Relaxed structures from a DFT study of Cl on S's site at the perfect screw dislocation in ZnS (F-43m)

They can include metastable forms and reference structures, such as a clean host or a free molecule. Learned potentials proposed many of the starting structures, and made any amorphous part.

The defect in the dipole's cell (ClS287Zn288), relaxed in r2SCAN:
576
Lattice="20.1315 -18.6379 1.9058 19.5898 18.6379 -1.9058 0 0 15.2456" pbc="T T T"
S 11.768 8.87 -0.863
Zn 24.971 6.664 -0.672
Zn 27.189 9.757 -0.737
S 22.779 5.862 -0.556
S 24.982 8.989 -0.599
Zn 13.981 9.593 -0.648
S 14.008 11.922 -0.584
Zn 18.367 6.568 -0.529
S 18.378 8.9 -0.509
Zn 20.569 9.707 -0.497
S 20.563 12.037 -0.36
Zn 16.18 12.752 -0.375
Zn 22.754 12.843 -0.412
S 22.704 15.17 -0.177
S 16.135 15.085 -0.109
Zn 18.316 15.909 -0.089
S 1.882 -0.376 0.187
Zn 4.064 0.432 0.228
Zn 37.19 0.358 0.276
Zn 11.911 -2.746 0.387
S 35.001 -0.456 0.379
S 8.467 -0.348 0.412
S 4.033 2.756 0.449
Zn 6.225 3.537 0.618
Zn 30.569 0.341 0.733
Zn 32.734 3.453 0.652
S 6.229 5.867 0.664
S 29.789 -3.57 0.77
S 32.717 5.786 0.794
Zn 29.691 -5.856 0.938
S 30.527 2.674 0.853
Zn 8.44 6.597 0.887
Zn 28.301 6.627 1.025
Zn 10.656 9.647 1.018
Zn 9.796 -5.756 1.132
S 10.658 2.674 1.062
S 12.867 5.758 1.142
S 28.294 8.958 1.139
Zn 10.633 0.345 1.158
Zn 26.065 3.581 1.214
S 26.083 5.898 1.216
S 7.594 -6.548 1.32
S 28.295 -0.232 1.28
Zn 12.869 3.422 1.267
Zn 15.068 6.531 1.298
S 15.077 8.864 1.286
Zn 23.871 9.751 1.325
S 9.803 -3.426 1.363
S 17.285 2.674 1.427
S 23.881 2.773 1.4
S 19.478 5.812 1.381
Zn 21.668 6.62 1.356
S 21.677 8.949 1.4
Zn 17.271 9.657 1.398
S 15.119 -0.468 1.547
Zn 19.471 3.483 1.457
S 17.27 11.99 1.526
S 23.866 12.08 1.472
Zn 5.298 -2.657 1.648
Zn 28.09 -2.467 1.586
Zn 17.298 0.346 1.619
Zn 23.867 0.455 1.568
Zn 19.458 12.803 1.56
Zn 31.716 -2.748 1.68
S 21.706 -0.379 1.661
S 19.405 15.129 1.8
Zn 21.589 15.943 1.758
S 19.617 -3.52 2.008
S 26.133 -3.461 2.046
Zn 15.239 -2.771 2.049
Zn 21.777 -2.696 1.983
S 5.168 -0.352 2.115
Zn 0.768 0.396 2.115
S 38.299 -0.415 2.16
Zn 19.756 -15.153 2.329
S 17.512 -6.644 2.334
S 24.135 -6.569 2.337
Zn 19.696 -5.845 2.266
S 13.073 -3.562 2.297
Zn 33.854 0.308 2.32
Zn 7.341 0.451 2.321
S 17.562 -15.953 2.382
S 19.749 -12.822 2.43
Zn 21.944 -12.028 2.44
S 21.947 -9.694 2.417
Zn 17.525 -8.973 2.442
Zn 26.343 -5.814 2.438
Zn 15.332 -12.084 2.537
Zn 24.144 -8.909 2.484
Zn 13.104 -5.874 2.548
S 33.83 2.643 2.529
S 7.337 2.77 2.535
S 15.33 -9.755 2.579
S 31.671 -0.556 2.557
S 28.573 -9.702 2.683
Zn 31.613 6.586 2.727
Zn 29.42 3.492 2.794
S 9.55 5.809 2.824
Zn 10.908 -8.912 2.87
S 30.795 -6.657 2.886
Zn 9.543 3.472 2.924
S 29.407 5.823 2.9
S 11.77 8.876 2.948
S 10.903 -6.58 2.991
Zn 11.763 6.542 3.024
S 27.184 2.822 3.102
Zn 24.973 6.661 3.139
Zn 27.189 9.755 3.071
Zn 33.013 -6.114 3.218
S 11.798 -0.524 3.206
Zn 27.127 0.527 3.196
S 13.974 2.638 3.202
S 16.175 5.768 3.216
S 24.982 8.987 3.213
Zn 13.971 9.631 3.186
Zn 6.477 -5.775 3.258
Zn 16.167 3.434 3.314
Zn 22.768 3.536 3.309
S 22.78 5.861 3.256
Zn 18.367 6.57 3.283
S 18.376 8.902 3.304
Zn 20.568 9.708 3.315
S 13.97 11.974 3.274
Zn 8.592 -2.615 3.419
Zn 13.975 0.298 3.408
S 20.586 2.722 3.372
Zn 16.169 12.753 3.435
Zn 22.752 12.843 3.4
Cl 33.085 -3.705 3.463
S 6.422 -3.441 3.506
S 24.983 -0.329 3.483
S 20.561 12.037 3.452
S 18.422 -0.422 3.551
Zn 20.596 0.397 3.553
S 22.703 15.17 3.632
Zn 35.291 -2.723 3.732
S 16.122 15.079 3.728
Zn 18.306 15.903 3.734
S 22.878 -3.487 3.917
Zn 18.515 -2.739 3.896
Zn 25.007 -2.628 3.901
S 16.348 -3.554 3.973
S 1.881 -0.377 3.996
Zn 4.063 0.432 4.038
Zn 37.168 0.352 4.096
S 20.864 -15.915 4.224
S 20.814 -6.61 4.186
Zn 16.402 -5.874 4.236
Zn 23.002 -5.817 4.215
Zn 11.911 -2.747 4.198
S 34.96 -0.472 4.203
S 8.468 -0.347 4.223
Zn 16.44 -15.194 4.307
Zn 23.056 -15.115 4.264
S 23.057 -12.783 4.348
Zn 18.634 -12.068 4.343
S 18.636 -9.736 4.346
Zn 20.829 -8.942 4.315
S 4.033 2.756 4.259
S 16.437 -12.862 4.427
S 25.268 -9.66 4.407
S 14.215 -6.656 4.442
S 27.505 -6.542 4.388
Zn 6.225 3.54 4.429
Zn 25.256 -11.998 4.461
Zn 14.22 -8.981 4.498
Zn 32.724 3.444 4.465
S 6.231 5.87 4.475
Zn 27.478 -8.894 4.558
S 29.986 -3.515 4.636
Zn 30.527 0.314 4.551
S 32.714 5.779 4.605
S 12.013 -9.72 4.745
S 30.519 2.659 4.656
Zn 8.442 6.605 4.699
Zn 29.728 -5.804 4.779
Zn 28.3 6.629 4.831
Zn 10.668 9.655 4.833
Zn 9.796 -5.757 4.943
S 10.658 2.675 4.873
S 28.294 8.959 4.948
Zn 10.634 0.346 4.969
Zn 26.068 3.577 5.028
S 12.867 5.76 4.953
S 26.084 5.894 5.027
S 7.594 -6.55 5.13
S 28.268 -0.272 5.065
Zn 12.869 3.424 5.078
Zn 15.067 6.536 5.107
S 15.077 8.869 5.096
Zn 23.871 9.75 5.136
S 9.803 -3.427 5.174
S 17.286 2.676 5.238
S 23.884 2.771 5.213
S 19.479 5.813 5.192
Zn 21.669 6.62 5.168
S 21.677 8.949 5.211
Zn 17.271 9.665 5.211
Zn 28.123 -2.534 5.284
Zn 19.472 3.484 5.269
S 17.264 11.995 5.338
S 23.866 12.079 5.283
S 15.12 -0.467 5.359
Zn 17.298 0.347 5.431
Zn 23.873 0.454 5.384
Zn 19.452 12.802 5.372
Zn 5.298 -2.657 5.459
S 21.712 -0.379 5.476
S 19.409 15.129 5.612
Zn 21.591 15.944 5.568
S 19.622 -3.519 5.823
S 26.159 -3.467 5.835
Zn 21.784 -2.696 5.803
Zn 15.239 -2.77 5.861
S 5.168 -0.351 5.925
Zn 0.768 0.395 5.923
S 38.3 -0.417 5.965
Zn 19.748 -15.158 6.141
S 17.513 -6.645 6.146
S 24.139 -6.57 6.145
Zn 19.698 -5.845 6.078
S 13.073 -3.562 6.109
Zn 7.341 0.452 6.132
S 17.55 -15.961 6.195
S 19.746 -12.827 6.242
S 21.948 -9.695 6.228
Zn 26.347 -5.82 6.24
Zn 33.815 0.29 6.185
Zn 15.328 -12.088 6.349
Zn 21.942 -12.03 6.251
Zn 17.524 -8.974 6.254
Zn 24.145 -8.91 6.294
S 33.82 2.639 6.343
S 7.337 2.771 6.345
S 15.329 -9.758 6.39
Zn 13.104 -5.874 6.359
Zn 31.157 -2.743 6.44
S 28.58 -9.693 6.495
S 31.57 -0.427 6.467
Zn 31.613 6.591 6.536
Zn 29.419 3.499 6.597
S 9.55 5.81 6.634
Zn 10.908 -8.912 6.679
S 30.823 -6.655 6.694
Zn 9.543 3.473 6.735
S 29.406 5.83 6.707
S 10.903 -6.58 6.802
Zn 11.762 6.543 6.836
S 11.772 8.875 6.762
S 27.193 2.806 6.91
Zn 24.975 6.66 6.949
Zn 27.19 9.755 6.881
S 11.798 -0.523 7.016
Zn 27.147 0.504 7.008
S 13.974 2.638 7.012
S 16.175 5.769 7.024
S 24.983 8.986 7.023
Zn 13.972 9.636 6.995
Zn 32.998 -5.872 7.096
Zn 6.477 -5.776 7.068
Zn 16.167 3.436 7.124
Zn 22.77 3.535 7.121
S 22.782 5.861 7.067
Zn 18.367 6.572 7.094
S 18.376 8.903 7.115
Zn 20.567 9.709 7.126
S 13.983 11.96 7.087
Zn 8.591 -2.616 7.23
Zn 13.974 0.298 7.218
S 20.588 2.722 7.183
Zn 22.75 12.843 7.21
S 6.421 -3.442 7.316
S 24.998 -0.335 7.296
S 20.56 12.039 7.262
Zn 16.161 12.77 7.254
S 18.424 -0.422 7.362
Zn 20.597 0.398 7.364
S 22.703 15.17 7.443
S 33.022 -3.581 7.507
S 16.136 15.095 7.526
Zn 18.308 15.91 7.543
Zn 35.16 -2.737 7.561
S 22.908 -3.483 7.727
Zn 18.517 -2.738 7.708
Zn 25.05 -2.633 7.711
S 16.35 -3.552 7.784
S 1.882 -0.376 7.805
Zn 4.063 0.432 7.848
Zn 37.189 0.365 7.904
S 20.864 -15.916 8.033
S 20.82 -6.606 7.997
Zn 16.403 -5.873 8.047
Zn 23.01 -5.814 8.025
Zn 11.91 -2.746 8.009
S 34.997 -0.441 8.019
S 8.467 -0.348 8.034
Zn 16.432 -15.197 8.123
Zn 23.057 -15.115 8.074
Zn 20.831 -8.94 8.126
S 4.033 2.757 8.07
S 16.436 -12.863 8.238
S 23.057 -12.783 8.159
Zn 18.633 -12.068 8.154
S 18.638 -9.735 8.156
S 25.267 -9.66 8.218
S 27.497 -6.543 8.201
Zn 6.225 3.539 8.24
Zn 25.256 -11.997 8.272
Zn 14.221 -8.979 8.309
S 14.216 -6.654 8.253
Zn 32.737 3.471 8.282
S 6.231 5.869 8.286
Zn 27.478 -8.896 8.371
Zn 30.536 0.441 8.423
S 32.721 5.801 8.417
S 29.922 -3.525 8.45
S 30.514 2.75 8.497
Zn 8.442 6.604 8.509
S 12.014 -9.716 8.554
Zn 29.731 -5.858 8.57
Zn 28.301 6.63 8.643
Zn 10.666 9.665 8.642
S 10.658 2.674 8.683
Zn 9.796 -5.756 8.753
Zn 10.633 0.346 8.78
Zn 26.074 3.571 8.836
S 12.868 5.757 8.764
S 26.087 5.89 8.837
S 28.294 8.961 8.759
S 7.594 -6.55 8.941
S 28.288 -0.214 8.916
Zn 12.869 3.423 8.889
Zn 15.068 6.534 8.918
S 15.08 8.864 8.906
Zn 23.873 9.751 8.947
S 9.803 -3.427 8.985
S 17.286 2.675 9.047
S 23.888 2.768 9.023
S 19.48 5.813 9.002
Zn 21.67 6.62 8.978
S 21.679 8.949 9.021
Zn 17.269 9.667 9.021
Zn 19.472 3.484 9.079
S 17.267 11.997 9.149
S 23.867 12.079 9.092
Zn 28.154 -2.449 9.231
S 15.119 -0.467 9.169
Zn 17.299 0.346 9.24
Zn 23.88 0.45 9.195
Zn 19.452 12.806 9.183
Zn 5.298 -2.657 9.27
S 21.716 -0.379 9.285
S 19.412 15.132 9.423
Zn 21.592 15.945 9.38
S 19.63 -3.516 9.631
Zn 31.863 -2.797 9.555
Zn 21.795 -2.696 9.607
S 26.189 -3.452 9.662
Zn 15.239 -2.77 9.671
S 5.168 -0.352 9.736
Zn 0.775 0.399 9.735
S 38.311 -0.409 9.776
Zn 19.702 -5.842 9.887
S 13.073 -3.561 9.92
Zn 7.341 0.451 9.942
S 17.561 -15.947 10.005
Zn 19.756 -15.15 9.952
S 21.951 -9.69 10.039
S 17.517 -6.64 9.956
S 24.146 -6.562 9.956
Zn 33.854 0.33 9.978
S 19.751 -12.819 10.052
Zn 21.946 -12.025 10.061
Zn 17.529 -8.968 10.064
Zn 24.149 -8.904 10.106
Zn 26.356 -5.813 10.063
Zn 15.336 -12.077 10.16
S 15.333 -9.749 10.201
Zn 13.104 -5.873 10.17
S 31.661 -0.486 10.194
S 33.837 2.668 10.155
S 7.337 2.769 10.156
S 28.579 -9.695 10.307
Zn 29.408 3.53 10.442
S 9.55 5.807 10.445
Zn 31.616 6.598 10.351
Zn 10.908 -8.91 10.491
S 30.814 -6.649 10.51
Zn 9.543 3.471 10.546
S 29.404 5.853 10.532
S 10.903 -6.578 10.613
Zn 11.762 6.541 10.646
S 11.77 8.872 10.57
S 27.185 2.824 10.735
Zn 27.191 9.755 10.693
S 11.797 -0.524 10.828
S 13.974 2.636 10.824
S 16.178 5.762 10.833
Zn 24.976 6.659 10.758
S 24.984 8.986 10.834
Zn 13.972 9.627 10.803
Zn 33.011 -5.9 10.896
Zn 6.478 -5.776 10.879
Zn 27.139 0.524 10.855
Zn 16.168 3.43 10.935
Zn 22.771 3.534 10.929
S 22.782 5.86 10.878
Zn 18.368 6.57 10.904
S 18.379 8.902 10.923
Zn 20.569 9.709 10.936
S 13.983 11.951 10.903
Zn 8.591 -2.616 11.041
Zn 13.974 0.297 11.029
S 20.588 2.722 10.993
Zn 22.754 12.844 11.021
S 6.422 -3.442 11.127
S 24.995 -0.332 11.113
S 20.564 12.038 11.071
Zn 16.161 12.764 11.063
S 18.424 -0.421 11.172
Zn 20.598 0.397 11.173
S 33.04 -3.604 11.333
S 16.142 15.088 11.349
S 22.705 15.171 11.255
Zn 35.182 -2.761 11.37
Zn 18.311 15.909 11.354
S 22.906 -3.482 11.537
Zn 18.518 -2.737 11.515
Zn 25.048 -2.633 11.527
S 16.351 -3.551 11.594
S 1.885 -0.375 11.618
Zn 4.066 0.432 11.66
Zn 37.192 0.362 11.714
S 20.868 -15.912 11.844
S 20.82 -6.604 11.807
Zn 23.009 -5.813 11.835
Zn 11.91 -2.746 11.82
S 35.006 -0.451 11.821
S 8.466 -0.348 11.846
Zn 16.449 -15.183 11.934
Zn 23.06 -15.114 11.885
Zn 20.833 -8.937 11.937
Zn 16.405 -5.871 11.858
S 4.034 2.756 11.882
S 23.057 -12.783 11.97
Zn 18.639 -12.062 11.965
S 18.64 -9.73 11.968
S 25.263 -9.663 12.03
S 27.486 -6.555 12.016
S 16.442 -12.851 12.05
Zn 25.256 -12 12.083
Zn 14.224 -8.975 12.121
S 14.218 -6.651 12.064
Zn 6.226 3.537 12.051
Zn 32.732 3.462 12.091
S 6.23 5.867 12.098
Zn 27.474 -8.902 12.181
S 29.857 -3.539 12.188
Zn 30.554 0.356 12.177
S 32.718 5.794 12.229
S 30.523 2.692 12.289
Zn 8.441 6.599 12.32
S 12.016 -9.709 12.368
Zn 29.709 -5.821 12.386
Zn 10.664 9.655 12.449
S 10.657 2.673 12.495
Zn 28.298 6.638 12.467
Zn 9.796 -5.756 12.565
Zn 10.632 0.345 12.591
S 12.867 5.755 12.575
S 28.293 8.967 12.576
S 28.294 -0.248 12.727
Zn 12.868 3.421 12.701
Zn 26.065 3.583 12.654
S 26.083 5.9 12.652
Zn 15.071 6.519 12.727
S 15.089 8.847 12.706
S 7.594 -6.549 12.753
S 9.803 -3.426 12.797
S 23.883 2.771 12.836
S 19.479 5.813 12.813
Zn 21.669 6.62 12.788
S 21.678 8.949 12.833
Zn 17.275 9.66 12.83
Zn 23.872 9.75 12.757
S 17.285 2.675 12.86
Zn 19.471 3.483 12.889
S 23.867 12.079 12.904
S 15.119 -0.467 12.981
Zn 23.875 0.453 13.007
S 17.276 11.991 12.956
Zn 19.46 12.803 12.992
Zn 5.299 -2.657 13.082
Zn 28.157 -2.497 13.084
S 21.712 -0.378 13.096
Zn 17.298 0.346 13.051
S 19.416 15.129 13.234
Zn 21.596 15.945 13.192
Zn 31.77 -2.813 13.263
S 19.624 -3.518 13.44
Zn 21.787 -2.696 13.414
S 26.161 -3.458 13.485
Zn 15.239 -2.77 13.482
S 5.168 -0.352 13.55
Zn 0.777 0.398 13.547
S 38.314 -0.411 13.589
Zn 19.7 -5.843 13.699
S 13.073 -3.561 13.731
S 17.566 -15.948 13.817
Zn 19.759 -15.15 13.763
S 17.515 -6.641 13.768
S 24.134 -6.568 13.769
Zn 33.855 0.317 13.767
Zn 7.341 0.45 13.755
S 19.751 -12.82 13.864
Zn 21.946 -12.026 13.873
S 21.947 -9.693 13.85
Zn 17.527 -8.97 13.876
Zn 24.144 -8.908 13.917
Zn 26.342 -5.813 13.869
Zn 15.334 -12.08 13.972
S 15.332 -9.751 14.013
Zn 13.104 -5.873 13.982
S 31.663 -0.506 13.989
S 33.837 2.656 13.963
S 7.336 2.769 13.969
S 28.577 -9.702 14.118
Zn 29.421 3.497 14.234
Zn 31.614 6.591 14.162
Zn 10.909 -8.908 14.305
S 30.804 -6.661 14.315
S 9.548 5.806 14.257
S 29.408 5.828 14.339
S 10.903 -6.577 14.425
Zn 9.543 3.47 14.358
S 27.187 2.822 14.54
Zn 11.761 6.538 14.458
S 11.798 -0.524 14.64
Zn 27.143 0.523 14.642
S 13.974 2.637 14.636
Zn 32.987 -5.9 14.69
Zn 6.478 -5.776 14.691
Zn 16.167 3.432 14.749
Zn 22.767 3.537 14.741
S 16.176 5.765 14.651
Zn 13.974 0.297 14.841
S 20.585 2.722 14.805
S 6.422 -3.442 14.94
Zn 8.591 -2.616 14.854
S 24.994 -0.329 14.923
S 18.421 -0.422 14.984
Zn 20.594 0.397 14.983
S 32.994 -3.592 15.08
Zn 35.148 -2.762 15.161
S 22.885 -3.485 15.35
Zn 18.515 -2.739 15.326
Zn 25.018 -2.63 15.333
S 16.348 -3.553 15.405
S 20.815 -6.607 15.62
Zn 23.004 -5.815 15.649
S 20.869 -15.914 15.657
Zn 16.446 -15.188 15.742
Zn 23.059 -15.116 15.697
Zn 20.831 -8.94 15.749
Zn 16.403 -5.873 15.669
S 23.055 -12.785 15.782
Zn 18.637 -12.064 15.777
S 18.638 -9.733 15.78
S 25.257 -9.669 15.841
S 27.47 -6.567 15.826
S 16.44 -12.856 15.861
Zn 25.253 -12.004 15.895
Zn 14.221 -8.979 15.932
S 14.216 -6.654 15.876
Zn 27.466 -8.912 15.989
S 12.014 -9.716 16.179
